Calculated properties

1. low-density amorphous InGaZnO4 (5.53 g/cm³), O atom (bonded to 1 Ga and 2 Zn at 1.84 to 1.96 Å), pristine, quenched model 1: HSE06 on r2SCAN geometries (remark: such values missed their lab check; a learned potential made the glass) nuclear quadrupole coupling constant C_Q of ¹⁷O 4.40 MHz